Q: What does PBEsol give for Re on Al's site in alpha-Al2O3 (space group R-3c) (charge +1, 3 unpaired electrons)?
A: The Re self-force constant along the softest principal axis is 38.3 eV/Å², the intermediate principal on-site spring constant k_mid of rhenium is 43.5 eV/Å² and the on-site spring constant k_max of rhenium in the direction of greatest stiffness is 43.5 eV/Å².